{"compound": "orthorhombic Cs2LiO4P", "space_group": "Cmc2_1, No. 36", "system": "neutral Li-site vacancy (VLi), 32-atom cell", "method": "MS-B86bl", "net spin moment of the cell [μB]": 1, "largest spin moment on one atom [μB]": 0.186}